formula & symmetry & functional & remark & result \\
\hline
Ti3Ta3C2N4 & P3m1 & HSE06 & - & DOS within ~0.4 eV of EF 0.268 states/eV per atom \\
TiTaNi & Fmmm & optPBE-vdW & - & DOS within ~0.2 eV of EF 1.055 states/eV per atom \\
Ca₂CdS₃ & Immm, #71 & HSE06 & - & calculated minimum direct energy gap 1.677 eV \\
CrWF₆ & R-3, #148 & r2SCAN & doubtful: it includes the strain energy of another functional's geometry & formation energy per atom -2.63 eV/atom \\
HgZn5S6 & C222 & Stillinger-Weber (force field) & - & bulk elastic modulus 85 GPa \\
CaCdZn₂S₄ & Amm2, #38 & MACE-MPA-0+D3(BJ) (machine-learned potential) & without LO-TO splitting & highest-frequency Γ mode without LO–TO splitting 317 cm-1 \\
Mg₂CdZnO₄ & P-4m2, #115 & r2SCAN & - & conduction-band effective mass 0.29 m_0 \\
CdSnN₂ & I-42d, #122 & r2SCAN & - & lattice parameter a 5.079 angstrom; c lattice constant 9.674 angstrom; crystal density 6.897 g cm⁻³; average nearest-neighbor distance 2.119 angstrom \\